r²SCAN gives a (11$\bar{2}$0) slab of Sc$_{2}$OSeTe (R3m, no. 160) (thickness t = 5.5 Å) an ionization potential of 5.27 eV.
PBE gives a (110) slab of chalcopyrite InAgTe$_{2}$ (thickness t = 9.3 Å) an ionization potential of 5.17 eV.
LDA predicts that a (110) slab of AlInSc$_{3}$N$_{5}$ (I4mm, no. 107) (thickness t = 6.7 Å) has an ionization potential of 4.22 eV.
LDA predicts that a (11$\bar{2}$0) slab of SnGeSSe (R3m, no. 160) (thickness t = 8.0 Å) has an ionization potential of 4.91 eV.